{"compound": "diamond-cubic Ge", "system": "Sb–vacancy complex (Sb_{Ge}–V_{Ge}), at the measured lattice, charge -1, spin 1, about C3v symmetry, nucleus: Ge with 3 Ge at 2.48 to 2.50 Å, with the most spin, mean of 3 alike", "method": "PBEsol on HSE06 geometries", "remark": "the ground state is unsure; probably depends on the cell's size; the isotropic part lacks core polarization", "⁷³Ge isotropic HF parameter a [MHz]": -58.0, "⁷³Ge axial hyperfine parameter b (defined by A∥ = a + 2b) [MHz]": -3.02}
{"compound": "rutile GeO2", "system": "Ga-for-Ge substitution (Ga_{Ge}), charge 0, spin 1/2, about Cs symmetry, nucleus: Ge with 6 O at 1.83 to 2.00 Å, 2.0 Å from the atom with the most spin", "method": "PBEsol on HSE06 geometries", "remark": "the isotropic part lacks core polarization", "⁷³Ge isotropic HF parameter a [MHz]": 4.97, "⁷³Ge axial hyperfine parameter b (defined by A∥ = a + 2b) [MHz]": 0.09}
{"compound": "zinc-blende SiGe", "system": "Ni-for-Si substitution (Ni_{Si}), an ordered alloy, charge +1, spin 1/2, about C3v symmetry, nucleus: Ge with 4 Si at 2.40 Å, 6.04 Å from the atom with the most spin, mean of 3 alike", "method": "HSE", "remark": "sensitive to the k-mesh; the isotropic part lacks core polarization", "⁷³Ge isotropic HF parameter a [MHz]": -5.75, "⁷³Ge axial hyperfine parameter b (defined by A∥ = a + 2b) [MHz]": -1.55}